LDA run on SnSe₂ [R-3m] (remark: doubtful: it relaxed to a cell whose proportions differ from the given one's by over 8%) finished: density of states within about 0.2 eV of the Fermi level = 0.250 states/eV per atom, mean Fermi velocity = 3.574 10⁵ m/s, shear modulus (Hill average) = 18.01 GPa, Young's modulus (Hill average) = 46.34 GPa, elastic constant C11 = 103.4 GPa, elastic constant C12 = 33.32 GPa
PET-MAD-S 1.6 (machine-learned potential) run on MgAl₂Nb₆C₃ [Cc] finished: formation energy = -0.52 eV per atom